Compound, Symmetry, Case, Functional, Result
Ti₄Nb₃, I4/mmm, -, PBEsol, atomic volume 17 Å³ per atom
Cd₄MnS₄Se, I4̄, -, PBEsol, formation energy -0.6 eV per atom
Cs₂MoOF₅, I4mm, -, PBEsol, formation energy -2.7 eV per atom
PtPd₃Al₃Ge, R3, "In incorporated on the Pd sublattice, 1 in 12", HSE06, average DOS within approximately ±0.4 eV of the Fermi level 0.254 states/eV per atom
(100) CsLiCu₂Br₄ surface, I222, 9.8 Å film, MS0, electron affinity (EA) 2.5 eV
Rb2NbCl6, Fm-3m, "S substituting for Cl, 1 in 24", r2SCAN, ΔE_sub 0.6 eV
La2IrGe3, P6/mmm, -, HSE06, average DOS within approximately ±0.4 eV of the Fermi level 0.337 states/eV per atom
BaCaLa, P4/nmm, "(100) surface, 9.8 Å film", PET-OMat-S (machine-learned potential), surface formation energy 0.4 J/m²
Zr₄InN₂, Cmcm, "Zn incorporated on the In sublattice, 1 in 4", r2SCAN, ΔE_sub -0.2 eV
Ru₄RhNi, P3m1, -, r2SCAN, lattice parameter a 2.683 Å; cell parameter along the c axis 12.62 Å; density 11.94 g/cm³; avg. NN distance r_NN 2.586 Å; minimum nearest-neighbour distance 2.535 Å
CdSnSeTe, R3m, "sheet, 3 layers", rev-vdW-DF2, theoretical band gap 0.0 eV
Ta2Mo3, R-3m, -, WC, average DOS within approximately ±0.4 eV of the Fermi level 0.507 states/eV per atom